Computed values

CdSiN2 [I-42d], -2.25% biaxial strain in the (001) plane, other dimensions held / PBE0 / computed band gap Eg: 4.01 eV
PdHgF₆ [R-3] / TASK / computed band gap Eg: 2.09 eV
Hg₃CdS₄ [P-43m], in the unit cell of Hg₃ZnS₄ / HISS / computed band gap Eg: 1.32 eV
PbCd₂SeTe₂ [Cm], uniaxial strain ∥ [010]: -0.75% / HSEsol / computed band gap Eg: 1.83 eV
Hg6STe5 [C222], on the lattice of Cd6STe5 / DFT-LDA / computed band gap Eg: 0.00 eV
AlB₂N₃ [Imm2], at a pressure of 6 GPa / HSE06 hybrid DFT / computed band gap Eg: 4.47 eV
Sr₄Br₃Cl₅ [Pm] / DSH / computed band gap Eg: 8.04 eV
MgZnO₂ [P-4m2] / WC / computed band gap Eg: 1.91 eV; vs experiment: Mg0.5Zn0.5O (alloy): band gap 4.5 eV (film)